Simulation summary

Formula, Space group, Method, Remark, Result
"tetragonal SnO2(100) with a rhombohedral MgPdF6(0001) overlayer, coincidence cell 2", -, r2SCAN+rVV10 with HSE06 band edges, -, valence band offset (MgPdF6 relative to SnO2) 0.300 eV; conduction band offset (MgPdF6 relative to SnO2) 1.68 eV
interface of Zn0.375Cd0.625Se with Hg0.25Zn0.3125Cd0.4375Se (substrate: InP(001)), -, HSE06 with spin–orbit coupling, -, conduction band offset (Hg0.25Zn0.3125Cd0.4375Se relative to Zn0.375Cd0.625Se) -0.360 eV; valence band offset (Zn0.375Cd0.625Se relative to Hg0.25Zn0.3125Cd0.4375Se) -0.177 eV; computed band gap of Zn0.375Cd0.625Se 1.62 eV; computed band gap of Hg0.25Zn0.3125Cd0.4375Se 1.08 eV
film of orthorhombic ScGe(111) on cubic ScPtSb(110), -, r2SCAN+rVV10 with HSE06 band edges, this method failed a lab check: a barrier's change between two metals on one substrate, n-type Schottky barrier 0.771 eV; p-type Schottky barrier 0.00611 eV
trigonal SrMg2Bi2(10-11) on tetragonal Zr3GeO8(103), -, r2SCAN+rVV10, -, ideal work of separation 1.78 J m-2; shortest nearest-neighbour distance across the interface 1.95 Å; interfacial dipole -1.18 eV
Ca3Mn/a-HfSiO4, -, r2SCAN with HSE06 band edges, a learned potential made the glass; doubtful, p-type Schottky barrier 5.26 eV
Pnma PtGe(101) on R3m MoS2(0001), -, r2SCAN+rVV10, this method failed a lab check: work of separation, ideal work of separation 0.740 J m-2
cubic GaAs(110) with a cubic Cs2PtCl6(110) overlayer, -, r2SCAN+rVV10 with HSE06 band edges, -, valence band offset (Cs2PtCl6 relative to GaAs) -1.98 eV; conduction band offset (Cs2PtCl6 relative to GaAs) -0.130 eV
cubic AlSb(110) with a monoclinic Al2O3(100) overlayer, -, r2SCAN+rVV10 with HSE06 band edges, -, valence band offset (Al2O3 relative to AlSb) -2.81 eV; conduction band offset (Al2O3 relative to AlSb) 2.27 eV
Pnma YScO3(100) on Pnma NaMgF3(001), -, r2SCAN+rVV10 with HSE06 band edges, -, valence band offset (YScO3 relative to NaMgF3) 3.63 eV; conduction band offset (YScO3 relative to NaMgF3) 0.327 eV
cubic SrMnO3(100) on cubic LaN(100), -, r2SCAN+rVV10, -, ideal work of separation 4.73 J m-2; shortest nearest-neighbour distance across the interface 1.95 Å; interfacial dipole 3.19 eV
MgGa2GeO6, P21/c, DFT-r2SCAN, -, modulus of rigidity 75 GPa; tensile modulus 193 GPa
monoclinic BiVO4(010) with an orthorhombic CaMnO3(010) overlayer, -, r2SCAN+rVV10 with HSE06 band edges, -, valence band offset (CaMnO3 relative to BiVO4) -0.260 eV; conduction band offset (CaMnO3 relative to BiVO4) -1.49 eV